Computed values

HSE06+D3(BJ) gives PtTe (space group R-3m, rhombohedral) (-0.8% (0001) biaxial strain) a D(E) averaged from about 0.2 eV below to about 0.2 eV above E_F of 0.370 states/eV per atom, an average Fermi velocity of 10.15 10⁵ m/s, an E_strained − E_unstrained of 1.390 meV atom⁻¹ and a mean in-plane stress σ_∥ (positive = tensile) of -1.340 GPa. SG4 predicts that LaTiC (space group Pmmn, orthorhombic) (in the unit cell of LaScC) has a D(E) averaged from about 0.2 eV below to about 0.2 eV above E_F of 1.060 states/eV per atom.